Simulation summary

BiAgSr in P6_3mc was studied in LDA, where its calculated band gap equals 0.00 eV.
Within SevenNet-0 (machine-learned potential), GaCoPdSc in F-43m (remark: not the ground state) is found to have an elastic constant C11 of 126.0 GPa, an elastic constant C12 of 133.7 GPa and an elastic constant C44 of 24.85 GPa.